| Crystal | Space group | Case | Functional | Surface energy of the lowest termination of the easiest face [J/m²] | Work function of the lowest termination of the easiest face [eV] | Share of Pd in the easiest face as seen from above [%] |
|---|---|---|---|---|---|---|
| Ta5Ni13Pd2 | I4/m | element: Pd | r²SCAN | 2.07 | 4.39 | 97 |